Computed values

Sc₂CrF₈ in C2/m, (110) surface plane, film thickness 5.1 Å by r²SCAN => valence band maximum below the vacuum level 5.9 eV
TiAu₂ in I4/mmm, substitutional Mo impurity at the Au site, site fraction 1/18 by r²SCAN => average DOS within approximately ±0.4 eV of the Fermi level 0.507 states/eV per atom, spin polarisation in the vicinity of the Fermi level 15.44 %, total magnetic moment per cell 2.936 Bohr magnetons, maximum local spin moment 0.974 Bohr magnetons
Na₃Sr₃Sb₂Bi in P6̄2m by PET-OMat-S (machine-learned potential) => volume 33 Å³ per atom
Rb₂Na₂Cd₂TeSe₃ in Pm by LDA (remark: doubtful: it includes the strain energy of another functional's geometry) => ΔH_mix relative to RbNaCdTe₂ (P2/m) and RbNaCdSe₂ (P2/m) 5.189 meV per atom